Computed values

Within LDA, a (11-20) slab of PtAg3Cu4 (R3m) (film thickness 4.1 Å) (remark: doubtful) is found to have a density of states within about 0.2 eV of the Fermi energy of 0.431 states/eV per atom. Within r2SCAN, a (101) slab of Sc2BiO4Br (P4/mmm) (film thickness 7.2 Å) is found to have a valence band maximum below the vacuum level of 5.6 eV. A sheet of diboron trioxide (R-3c) (N = 2 layers) was studied in r2SCAN+rVV10, where its calculated lowest direct band-gap energy E_dir equals 6.328 eV. A neutral O interstitial in Hf2Zr3NbN6 (P2/m) (24-atom cell, from the pure elements) was studied in r2SCAN, where its defect formation enthalpy ΔHf equals -0.7 eV. The (10-10) surface of Mg2SnS3 (P-3m1) (9.8 Å film) was studied in HSE06@PBE, where its calculated lowest direct band-gap energy E_dir equals 1.600 eV. C substituting for N in WRuN (P4/nmm) (25% C) was studied in PBE, where its length of lattice vector a equals 2.866 Å, its lattice constant c equals 8.635 Å, its average of the 5 shortest interatomic distances from the doping site equals 2.088 Å and its relative change in volume per atom equals 1.056 %. Within PBEsol, a neutral N vacancy (next to 1 Hf and 5 Zr) in HfZr3NbN5 (Cm) (30-atom cell, from the pure elements) is found to have a defect formation enthalpy ΔHf of 3.6 eV. Within PBEsol, substitutional silver on the zinc site (Ag_Zn) in C15 ZrZn2 (Fd-3m) (1 out of 16) is found to have a substitution energy of 0.5 eV. Within LDA, a neutral Te vacancy (site 1 of 9) in Bi2Sb4Te9 (P1) (30-atom cell, from the pure elements) (remark: doubtful: it includes the strain energy of another functional's geometry) is found to have a defect formation enthalpy ΔHf of 1.5 eV. calcite-type FeBO3 (R-3c) was studied in r2SCAN+rVV10 (remark: not the ground state), where its density of states within about 0.4 eV of the Fermi energy equals 0.037 states/eV per atom, its spin polarization near the Fermi level equals -18.67 % and its max. atomic spin moment ms equals 4.213 μB. When it is measured, the ordered moment is 4.7 μB (for Fe, 77 K). V4Co4Sn3Si (P-43m) was studied in PBE, where its V/N equals 16 Å3/atom. Substitutional cadmium on the lithium site (Cd_Li) in alpha-LiSiNO (1 out of 8) was studied in mBJ (remark: doubtful), where its net μ_spin per cell equals 1 μB.